DFT results

| compound | system | theory | remark | result |
|---|---|---|---|---|
| P at the coincidence interface of Rh(111) with two sheets of graphene | a single solute atom per 0.81 nm², 13:16 in-plane cell ratio, misoriented by 13.9°, graphene strained -1.6%/-1.6% | r2SCAN+rVV10 | not checked against measurements; an idealized interface, with no sites tried inside the graphene | min E_seg vs. substitutional solute in bulk Rh (E_seg < 0: segregation favored) -1.29 eV |
| Sn at the coincidence interface of Rh(111) with Ti-terminated TiN(111) | one solute atom per 1.00 nm², matched at 16:13 surface cells, rotated by 13.9°, TiN strained by -0.4% and -0.4% | r2SCAN | not checked against measurements; an idealized interface, with no sites tried inside the TiN | min E_seg vs. substitutional solute in bulk Rh (E_seg < 0: segregation favored) -0.20 eV |
| Ru segregated to the coincidence interface between Rh(111) and Ti(0001) | solute on the most compressed Rh site, 1 solute per 1.00 nm², 16:13 surface-cell match, 13.9° rotation, Ti strained 1.6% and 1.6% | r2SCAN | not checked against measurements; an idealized interface, with no sites tried inside the Ti; a lower structure may exist | segregation energy ΔE_seg from a bulk Rh substitutional site (negative if bound) 0.13 eV |
| Ge at the coincidence interface of Rh(111) with O-terminated α-quartz SiO2(0001) | substituting on the most compressed Rh site, one solute atom per 0.81 nm², matched at 13:4 surface cells, rotated by 13.9°, SiO2 strained by -1.5% and -1.5% | r2SCAN | not checked against measurements; an idealized interface, with no sites tried inside the SiO2; may depend strongly on the coverage | segregation energy ΔE_seg from a bulk Rh substitutional site (negative if bound) -0.35 eV |
| Rh (fcc) sigma-7 (321)[-111] symmetric tilt grain boundary with Mg solute | Rh substitutional site, 2.4 Å off the boundary plane, 1 solute/0.81 nm² | r2SCAN | this method missed its lab check | segregation energy ΔE_seg from a bulk Rh substitutional site (negative if bound) -0.02 eV |
| titanium at the coincidence-lattice interface of rhodium (111) with the nitrogen-terminated (0001) face of WC-type TaN | solute on an Rh site 0.8 Å from the interface, one per 1.00 nm², 16:13 cell match, 13.9° rotation, TaN strain 1.5% and 1.5% | r2SCAN | not checked against measurements; an idealized interface, with no sites tried inside the TaN | segregation energy ΔE_seg from a bulk Rh substitutional site (negative if bound) -0.84 eV |
| Zn at the coincidence heterointerface of Rh(111) on Si-terminated 3C-SiC(111) | solute on an Rh site 1.0 Å from the interface, one per 0.75 nm², 4:3 cell match, 30° rotation, SiC strain 0.7% and 0.7% | r2SCAN | not checked against measurements; an idealized interface, with no sites tried inside the SiC | segregation energy ΔE_seg from a bulk Rh substitutional site (negative if bound) -0.17 eV |